Simulation summary

formula	case	functional	remark	result
gas-phase protolysis Ru(C2H5)Cp(CO)2 + HCOOH → Ru(HCOO)Cp(CO)2 + C2H6	-	transition-state theory with Eckart tunneling on ωB97M-V//ωB97X-D3(BJ)	this method missed its lab check on rates; one step's saddle wasn't found in DFT	log10(k∞/k_coll) at 100 °C -19.6; log10(k∞/k_coll) at 200 °C -16.6; log10(k∞/k_coll) at 300 °C -14.7; log10(k∞/k_coll) at 400 °C -13.3
bare W(110) slab	reaction HfCp(NMe2)3 → C11H22HfN3* + H* (by C-H scission; HfCp(NMe2)3 = (cyclopentadienyl)tris(dimethylamido)hafnium) at a full inhibitor layer of CF3COOH (bound by CF3COOH → C2OF3* + O* + ½ H2; 3.4 per nm²), less one molecule per cell,, 10 Pa gas pressure, 1.48 nm² cell	transition-state theory on rev-vdW-DF2//r²SCAN+rVV10	not checked against measurements; with estimated vibrations	log10 of the reaction probability at 250 °C 0.0
gas-phase reaction Si(CH3)2(N(CH3)2)2 + cyclo[NHSiH2NHSiH2] → Si(CH3)2(N(CH3)2)(cyclo[NSiH2NHSiH2]) + HN(CH3)2	second reactant: a molecular model of a silazane ring of two Si; surface modeled: silicon nitride	transition-state theory with Eckart tunneling on ωB97M-V//ωB97X-D3(BJ)	not checked against measurements; a structure keeps a stray imaginary mode	log10(k∞/k_coll) at 100 °C -22.7; log10(k∞/k_coll) at 200 °C -19.3; log10(k∞/k_coll) at 300 °C -17.1; log10(k∞/k_coll) at 400 °C -15.6
gas-phase reaction Al(CH3CH(CH3)O)(CH3)2 + Si(NH2)(OSiH3)3 → Al(NHSi(OSiH3)3)(CH3CH(CH3)O)(CH3) + CH4	second reactant: a molecular model of an amino group on oxide; surface modeled: silicon oxynitride	transition-state theory with Eckart tunneling on ωB97M-V//ωB97X-D3(BJ)	not checked against measurements; overstated, as the saddle lies below the reactants	log10(k∞/k_coll) at 100 °C -9.6; log10(k∞/k_coll) at 200 °C -9.5; log10(k∞/k_coll) at 300 °C -9.4; log10(k∞/k_coll) at 400 °C -9.3
bare Co(0001)	reaction Mo(C6H6)2 → C12H11Mo* + H* (by C-H scission), 0.84 nm² cell, gas at 10 Pa	transition-state theory on optB88-vdW//r²SCAN+rVV10	r2SCAN+rVV10 missed its lab check on sticking probabilities; a higher saddle may lie on the way; a structure isn't fully relaxed; crowded by its periodic images	log10 of the reaction probability at 250 °C 0.0
the gas-phase protolysis MoO2I2 + HCl → MoO2ClI + HI	-	transition-state theory with Eckart tunneling on ωB97M-V//ωB97X-D3(BJ)	this method missed its lab check on rates	log10(k∞/k_coll) at 100 °C -12.8; log10(k∞/k_coll) at 200 °C -10.9; log10(k∞/k_coll) at 300 °C -9.7; log10(k∞/k_coll) at 400 °C -8.8
amorphous Si3N4 with 4.3×10¹⁴ cm⁻² NH2 and 4.3×10¹⁴ cm⁻² NH	reaction N-H* + GeCl4 → N-GeCl3* + HCl, 10 Pa gas pressure, 1.16 nm² cell	transition-state theory on rev-vdW-DF2//r²SCAN+rVV10	this method missed its lab check on sticking probabilities; its edge-sharing tetrahedra may be unusually reactive; one patch of a glass that a learned potential made; the slab has a lower form	log10 of the reaction probability at 250 °C -3.0
bare TiN(100)	reaction [C4H10O3P]* + Ru(chd)(CO)3 → [C4H10O3P]Ru(chd)(CO)2* + CO (Ru(chd)(CO)3 = tricarbonyl(1,3-cyclohexadiene)ruthenium) at a full inhibitor layer of butylphosphonic acid (bound by BuPO3H2 → PC4H10O3* + ½ H2; 5.6 per nm²), 1.78 nm² cell, gas at 10 Pa	transition-state theory on rev-vdW-DF2//r²SCAN+rVV10	not checked against measurements; from a constrained structure, not a true saddle; with estimated vibrations	log10 of the reaction probability at 250 °C -85.0
clean C54-TiSi2(001)	reaction C3H9Si* + H2 → C3H10Si + H* at a full inhibitor layer of (dimethylamino)trimethylsilane (bound by SiMe3(NMe2) → SiC3H9* + C2H6N*; 1.3 per nm²), 10 Pa gas pressure, 1.57 nm² cell	transition-state theory on optB88-vdW//r²SCAN+rVV10	r2SCAN+rVV10 missed its lab check on layers' densities and losses; a higher saddle may lie on the way; the slab has a lower form	log10 of the reaction probability at 250 °C -5.9
the gas-phase ligand exchange TiI4 + BCl3 → TiClI3 + BCl2I	-	transition-state theory with Eckart tunneling on ωB97M-V//ωB97X-D3(BJ)	not checked against measurements	log10(k∞/k_coll) at 100 °C -12.4; log10(k∞/k_coll) at 200 °C -10.8; log10(k∞/k_coll) at 300 °C -9.7; log10(k∞/k_coll) at 400 °C -8.9
the gas-phase protolysis HfCl4 + CH3OH → Hf(CH3O)Cl3 + HCl	-	transition-state theory with Eckart tunneling on ωB97M-V//ωB97X-D3(BJ)	this method missed its lab check on rates	log10(k∞/k_coll) at 100 °C -4.4; log10(k∞/k_coll) at 200 °C -4.5; log10(k∞/k_coll) at 300 °C -4.5; log10(k∞/k_coll) at 400 °C -4.4
metathesis reaction PtCl2(CO)2 + SiH2Cl2 → PtHCl(CO)2 + SiHCl3 in the gas phase	-	transition-state theory with Eckart tunneling on ωB97M-V//ωB97X-D3(BJ)	not checked against measurements	log10(k∞/k_coll) at 100 °C -20.5; log10(k∞/k_coll) at 200 °C -17.4; log10(k∞/k_coll) at 300 °C -15.4; log10(k∞/k_coll) at 400 °C -14.0